DFT results

r2SCAN run on Hf4Zr3N7 (space group R-3m, No. 166), +1.5% shear strain between [0001] and [1-100] finished: density of electronic states g(E) within roughly 0.4 eV on either side of the Fermi level = 0.299 states/eV per atom, E_strain = 1.650 meV per atom, tangential stress = 2.990 GPa